TiSi2O6 in the amorphous state, one H2O molecule
functional: r²SCAN on r²SCAN+rVV10 geometries
remark: not checked against measurements; a learned potential made the glass; in some cells one of the path's saddles is unconfirmed, so the barrier may be too low, or a lower path may be missing
activation energy for permeation, from the gas phase to the top of the easiest path through the glass (median of 5 cells): 0.27 eV
migration barrier from the lowest-energy site to the highest saddle point on the most favorable path through the glass, median across 5 simulation cells: 1.17 eV

La2Si2O7 in the amorphous state, one N2 molecule, one amorphous cell, at the diffusion path's bottleneck, nearest atom 1.68 Å from its center in the gas-free matrix, minimum penetrant–matrix distance N–O 2.44 Å
functional: r²SCAN+rVV10
remark: not checked against measurements; a learned potential made the glass; bonds of the glass change; what the saddle joins is unconfirmed; the barrier is only a lower bound for its path; one of the path's saddles is unconfirmed, so the barrier may be too low
activation energy of permeability (peak of the lowest-barrier path across the glass, gas-phase reference): 2.19 eV
diffusion activation energy E_D (maximum along the most favourable pathway through the glass, measured from the most stable site): 1.84 eV
zero-point energy correction to the permeation barrier: 0.06 eV